Calculated properties

trigonal Ti2Ni4ZnAl (P-3m1) (ε_[1-100] = -2.4%, uniaxial) was studied in PBEsol, where its near-Fermi-level density of states (DOS, window half-width ≈ 0.2 eV) equals 0.779 states/eV per atom, its strain energy equals 4.350 meV/atom and its axial stress under uniaxial loading (tensile positive) equals -4.532 GPa.
Within LDA, rhombohedral Na2OsCl6 (R-3) (remark: doubtful) is found to have a calculated band gap of 0.00 eV.
Within HSE06, tetragonal BaMg2Cu3 (P4/mmm) is found to have a ΔH_f of 0.04 eV atom⁻¹.
tetragonal ordered LuSe0.8S0.2 (I4/mmm) was studied in r2SCAN, where its D_calc equals 9.368 g/cm3, its average nearest-neighbor distance equals 2.720 Å, its length of lattice vector a equals 3.885 Å, its cell parameter along the c axis equals 28.72 Å and its average nearest-neighbor distance at the 6-coordinate Lu site equals 2.810 Å.